* Fe3CoNi (P4mm): SevenNet-0 (machine-learned potential) elastic modulus C44 76.79 GPa, ν_VRH 0.373, speed of sound (longitudinal, polycrystalline) 5.025 km s⁻¹, polycrystalline shear wave velocity 2.259 km s⁻¹, θD^el 336.2 K